| Formula | Symmetry | Functional | Formation energy from the elements [eV per atom] |
|---|---|---|---|
| K2TeI2Cl4 | I4/m, No. 87 | r2SCAN meta-GGA | -1.25 |
| KCa4As3 | P4/mmm | r2SCAN+rVV10 | -1.06 |
| MnLiIO6 | R3, No. 146 | r2SCAN+U | -1.10 |
| Sc2TcAl | P4/mmm | r2SCAN meta-GGA | -0.35 |
| BaSeS | P-1, No. 2 | r2SCAN+rVV10 | -1.66 |
| IrCa3Cl3 | Pm-3m, No. 221 | r2SCAN+rVV10 | -1.82 |
| Pt3Pa2AcP3 | P-6m2, No. 187 | r2SCAN meta-GGA | -1.32 |
| LiSbTe2 | R-3m, No. 166 | HSE06+D3 | -0.51 |
| In2ZnSe3S | Amm2, No. 38 | optB86b-vdW | -0.55 |
| Hg5TaHfTe | P4/nmm, No. 129 | r2SCAN+rVV10 | -0.18 |
| Zn3Ni2 | I4/mmm, No. 139 | r2SCAN meta-GGA | -0.20 |
| TiBaSe3 | Cmc21, No. 36 | r2SCAN+rVV10 | -1.78 |
| Zn2BaN2 | I4/mcm, No. 140 | HSE06 hybrid DFT | -0.16 |
| NbTiB4 | Immm, No. 71 | r2SCAN meta-GGA | -0.96 |
| BiSrCs | P4/nmm, No. 129 | r2SCAN+rVV10 | -0.91 |
| Lu2SrPo4 | P2/m, No. 10 | r2SCAN+rVV10 | -1.34 |